| compound | space group | theory | remark | result |
|---|---|---|---|---|
| orthorhombic CsI2Br | Pnma | r2SCAN+rVV10 | - | pressure coefficient of the band gap dE_g/dP -29.2 meV/GPa; calculated slope of Eg versus the natural logarithm of volume 0.35 eV; calculated volume deformation potential of the minimum direct band gap 0.34 eV; bulk modulus under hydrostatic loading 11.9 GPa |
| triclinic SrCaYBiO6 | P-1 | r²SCAN | - | pressure coefficient of the band gap dE_g/dP 40.9 meV/GPa; calculated slope of Eg versus the natural logarithm of volume -5.38 eV; calculated volume deformation potential of the minimum direct band gap -5.75 eV; bulk modulus under hydrostatic loading 131 GPa |
| orthorhombic Y2Se2S | Cmcm | r²SCAN | - | pressure coefficient of the band gap dE_g/dP -40.2 meV/GPa; calculated slope of Eg versus the natural logarithm of volume 2.99 eV; calculated volume deformation potential of the minimum direct band gap 2.32 eV; bulk modulus under hydrostatic loading 74.3 GPa |
| triclinic BaMo(PO4)2 | P-1 | r2SCAN+U | - | pressure coefficient of the band gap dE_g/dP 26.4 meV/GPa; calculated slope of Eg versus the natural logarithm of volume -1.48 eV; calculated volume deformation potential of the minimum direct band gap -1.59 eV; volume dependence of the magnetic moment, ∂ln m/∂ln V 0.04; bulk modulus under hydrostatic loading 56.1 GPa |
| trigonal CaZrWO6 | P-31c | r²SCAN | - | pressure coefficient of the band gap dE_g/dP 11.4 meV/GPa; calculated slope of Eg versus the natural logarithm of volume -1.06 eV; calculated volume deformation potential of the minimum direct band gap -0.43 eV; bulk modulus under hydrostatic loading 93.3 GPa |
| monoclinic TiBO3 | C2/c | r2SCAN+U | - | pressure coefficient of the band gap dE_g/dP -7.4 meV/GPa; calculated slope of Eg versus the natural logarithm of volume 1.36 eV; calculated volume deformation potential of the minimum direct band gap 0.99 eV; volume dependence of the magnetic moment, ∂ln m/∂ln V 0.15; bulk modulus under hydrostatic loading 183 GPa |
| triclinic C10H18O10Sr | P-1 | r2SCAN+rVV10 | - | pressure coefficient of the band gap dE_g/dP 60.6 meV/GPa; calculated slope of Eg versus the natural logarithm of volume -0.73 eV; calculated volume deformation potential of the minimum direct band gap 0.26 eV; bulk modulus under hydrostatic loading 12.1 GPa |
| triclinic CuCo2(PO4)2 | P-1 | r2SCAN+U | - | pressure coefficient of the band gap dE_g/dP 6.2 meV/GPa; calculated slope of Eg versus the natural logarithm of volume -0.56 eV; calculated volume deformation potential of the minimum direct band gap -0.56 eV; volume dependence of the magnetic moment, ∂ln m/∂ln V 0.05; bulk modulus under hydrostatic loading 90.3 GPa |
| Ni3Cr10O18 | P-3 | r2SCAN+U | - | pressure coefficient of the band gap dE_g/dP 4.1 meV/GPa; calculated slope of Eg versus the natural logarithm of volume -0.90 eV; calculated volume deformation potential of the minimum direct band gap -0.90 eV; volume dependence of the magnetic moment, ∂ln m/∂ln V 0.25; bulk modulus under hydrostatic loading 221 GPa |
| monoclinic Sr2Sb3 | P21/c | r2SCAN+rVV10 | - | pressure coefficient of the band gap dE_g/dP -44.0 meV/GPa; calculated slope of Eg versus the natural logarithm of volume 1.58 eV; calculated volume deformation potential of the minimum direct band gap 2.61 eV; bulk modulus under hydrostatic loading 35.9 GPa |
| tetragonal Cs4Sr3Br10 | I4/mmm | r2SCAN+rVV10 | - | pressure coefficient of the band gap dE_g/dP 129 meV/GPa; calculated slope of Eg versus the natural logarithm of volume -2.26 eV; calculated volume deformation potential of the minimum direct band gap -2.94 eV; bulk modulus under hydrostatic loading 17.6 GPa |
| rhombohedral ZnMnTeSe | R3m | r2SCAN+rVV10 | - | pressure coefficient of the band gap dE_g/dP -38.8 meV/GPa; calculated slope of Eg versus the natural logarithm of volume 2.05 eV; calculated volume deformation potential of the minimum direct band gap 1.41 eV; volume dependence of the magnetic moment, ∂ln m/∂ln V 0.17; bulk modulus under hydrostatic loading 52.9 GPa |
| triclinic Tl2Mn(H2P2O7)2·2H2O | P-1 | r2SCAN+U | - | pressure coefficient of the band gap dE_g/dP 16.7 meV/GPa; calculated slope of Eg versus the natural logarithm of volume -0.36 eV; calculated volume deformation potential of the minimum direct band gap -0.41 eV; volume dependence of the magnetic moment, ∂ln m/∂ln V 0.00; bulk modulus under hydrostatic loading 21.7 GPa |
| C28H34 | P-1 | r2SCAN+rVV10 | - | pressure coefficient of the band gap dE_g/dP -45.2 meV/GPa; calculated slope of Eg versus the natural logarithm of volume 0.47 eV; calculated volume deformation potential of the minimum direct band gap 0.29 eV; bulk modulus under hydrostatic loading 10.4 GPa |
| orthorhombic Nd3GaO6 | Cmc21 | r²SCAN | 4f levels left out | pressure coefficient of the band gap dE_g/dP 23.8 meV/GPa; calculated slope of Eg versus the natural logarithm of volume -3.24 eV; calculated volume deformation potential of the minimum direct band gap -3.79 eV; bulk modulus under hydrostatic loading 136 GPa |
| orthorhombic Tb3NS3 | Pnma | r²SCAN | 4f levels left out | pressure coefficient of the band gap dE_g/dP -65.9 meV/GPa; calculated slope of Eg versus the natural logarithm of volume 4.72 eV; calculated volume deformation potential of the minimum direct band gap 4.72 eV; bulk modulus under hydrostatic loading 71.6 GPa |